{"formula": "tetragonal Pt4GaSn (1 0 1) surface", "sg": "P4/mmm, no. 123", "case": "slab thickness = 13.7 Å", "xc": "GGA-PBEsol", "remark": "doubtful", "D(E) averaged from about 0.2 eV below to about 0.2 eV above E_F [states/eV per atom]": 0.436}
{"formula": "monoclinic Cd4Hg3ZnS8", "sg": "Pm, no. 6", "xc": "r²SCAN", "a-axis lattice constant [angstrom]": 10.10, "lattice constant b [angstrom]": 4.115, "c-axis length [angstrom]": 10.11, "angle β between the conventional lattice vectors a and c [degrees]": 109.3}
{"formula": "Cs2PbF6", "sg": "P-3m1", "case": "(11-20) surface, 6.4 Å film", "xc": "HSE", "electron affinity (EA) [eV]": 3.1}
{"formula": "monoclinic Nb2Al3 (1 0 0) surface", "sg": "C2/m, no. 12", "case": "slab thickness = 10.4 Å", "xc": "r²SCAN", "work function Φ [eV]": 4.1}
{"formula": "tetragonal RhIn2", "sg": "I4/mcm, no. 140", "case": "neutral antisite indium on the rhodium sublattice, cell size N_atoms = 24", "xc": "r²SCAN+SOC", "D(E) averaged from about 0.4 eV below to about 0.4 eV above E_F [states/eV per atom]": 0.463}
{"formula": "monoclinic CoPt3Ni2 (1 0 0) surface", "sg": "C2/m, no. 12", "case": "slab thickness = 19.4 Å", "xc": "GGA-PBEsol", "D(E) averaged from about 0.2 eV below to about 0.2 eV above E_F [states/eV per atom]": 1.346, "spin polarization near the Fermi level [%]": -59.86, "largest single-site spin moment (m_max) [μ_B]": 1.976}
{"formula": "tetragonal YMnFeSi2", "sg": "I-4m2, no. 119", "xc": "PET-OMat-S (machine-learned potential)", "elastic tensor component C44 [GPa]": 78.93, "Poisson's ratio (Voigt–Reuss–Hill average)": 0.274, "polycrystalline P-wave velocity [km s⁻¹]": 6.223, "speed of sound (shear waves, polycrystal) [km s⁻¹]": 3.470, "θ_D from elastic constants [K]": 463.0}
{"formula": "trigonal Nb3W9S16Cl2Te6", "sg": "P3, no. 143", "case": "dopants close together", "xc": "HISS", "remark": "doubtful: it includes the strain energy of another functional's geometry", "pair interaction energy (negative = attractive) [eV]": 0.896}
{"formula": "hexagonal Ti4AlSiN2", "sg": "P-6m2, no. 187", "case": "neutral nitrogen monovacancy, 32-atom supercell, elemental reference states", "xc": "r²SCAN+D3(BJ)-ATM", "energy of formation [eV]": 4.7}
{"formula": "tetragonal hafnium silicate (HfSiO4)", "sg": "I41/amd, no. 141", "case": "substitutional iron on the silicon site, 1 out of 8", "xc": "r²SCAN", "net spin magnetic moment per cell [μ_B]": 4, "largest single-site spin moment (m_max) [μ_B]": 3.055}
{"formula": "tetragonal Sc3Co2Pd", "sg": "P4/mmm, no. 123", "xc": "r²SCAN+rVV10", "D(E) averaged from about 0.4 eV below to about 0.4 eV above E_F [states/eV per atom]": 0.377, "spin polarization near the Fermi level [%]": 40.99, "largest single-site spin moment (m_max) [μ_B]": 1.230}
{"formula": "tetragonal HgZnTe2 (1 1 0) surface", "sg": "I-42d, no. 122", "case": "slab thickness = 8.9 Å", "xc": "MS-B86bl", "computed electronic band gap [eV]": 1.2}
{"formula": "triclinic ZrTi2Nb3Ni9", "sg": "P1, no. 1", "xc": "HSE", "remark": "doubtful: it includes the strain energy of another functional's geometry", "formation energy [eV per atom]": -0.1}
{"formula": "monoclinic NaZnCdInS4", "sg": "Cm, no. 8", "xc": "GGA-PBEsol", "remark": "doubtful", "low-frequency dielectric constant": 10}
{"formula": "NiSi", "sg": "C2/m", "experiment": "NiSi (Pnma): formation enthalpy = -89.6 kJ/mol, or -0.464 eV/atom (298 K)", "xc": "r²SCAN", "formation energy [eV per atom]": -0.4}
{"formula": "tetragonal Mg2Zn2Al (1 0 0) surface", "sg": "P4/mbm, no. 127", "case": "slab thickness = 6.6 Å", "xc": "GGA-PBEsol", "E_surf [J m-2]": 1.1}